Computed values

(100)-oriented Fe3RhPd2 surface (space group #65), 5.7 Å film
functional: PBEsol
calculated electronic band gap: 0.00 eV

(010)-oriented ordered Mg0.5Zn0.5S surface (space group #62), 7.3 Å film
functional: HSE06
remark: doubtful: the cells may differ in a second way, such as a distortion that only some of them made, so their differences needn't come from the stated change
calculated direct band gap: 3.918 eV

Ge (space group P43212), (100) surface, 5.9 Å film, hydrogen-capped
functional: rMS-RPBEl
remark: doubtful: it includes the strain energy of another functional's geometry
γ (relative to bulk and molecular H2): 0.381 J/m^2

(101)-oriented BaRh2B2 surface (space group #139), 11.0 Å film
functional: r2SCAN+SOC
workfunction: 3.82 eV